Calculated properties

Calculations on a surface Cu atom (bonded to 9 Cu, and to Cl of the adsorbate; 0.1 Å above the adsorbate-free surface's top heavy atom; one of 2 alike) beside intact adsorbed MoO2Cl2 on clean Cu(111) surface (coverage 1.14 × 10¹⁴ cm⁻²) with r²SCAN+rVV10 (remark: partly dissociated, with a bond stretched by over 18%; at best metastable, as a reacted form is lower) yield a shortest Cu–Cu bond length of 2.47 Å, a maximum Cu–Cu bond length of 2.59 Å and a surface–adsorbate Cu–Cl bond length of 2.41 Å.